rutile titanium(IV) oxide, +2.4% strain along the [001] axis, no transverse cell relaxation | GLLB-SC | calculated VBM–CBM gap: 3.66 eV [lab value: unstrained TiO2 (rutile, P42/mnm): band gap 3.0 eV (bulk)]
CrS2Se2W in P3m1, +1.12% [11-20]/[0001] shear strain | GW (G0W0 from PBEsol) | calculated VBM–CBM gap: 0.78 eV
intermetallic NiCu2Al in R-3m, uniaxial [0001] strain of +1.5% | vdW-DF-cx | calculated VBM–CBM gap: 0.00 eV
hafnium zirconium titanium selenide HfZrTi2Se8 in Pmm2 | PW91 | calculated VBM–CBM gap: 0.00 eV